compound	case	method	remark	result
β-Si3N4(0001) slab terminated by 6.0 OH and 6.0 NH per square nanometer of surface	surface N atom (bonded to 2 H and 2 Si; donating 2 H bonds to O; 1.3 Å below the adsorbate-free surface's top heavy atom) beside intact adsorbed HfCl4, coverage 0.67 per nm²	r2SCAN+rVV10	the surface is metastable, as it has a lower form; a bond of the surface opens	r(N-H) 1.03 Å; r(N-Si) 1.84 Å; r(H···O) of the shortest donated H-bond 1.87 Å
SiO2(101) (α-cristobalite, single SiOH: 4.9 nm⁻²)	N atom (in C12H31AlN3; bonded to H, 2 C and Al; donating an H bond to O) of reacted Al(NEt2)3 (turned into C12H31AlN3 (with H from the slab, on O)), coverage 0.61 per nm²	r2SCAN+rVV10	other products may be lower	r(N-H) 1.02 Å; distance from N to its nearest bonded C neighbour 1.49 Å; longest N–C bond 1.51 Å; r(N-Al) 2.03 Å; H···O distance as donor D in D–H···O 2.19 Å; vertical offset Δz from the highest non-H atom of the pre-adsorption surface 1.4 Å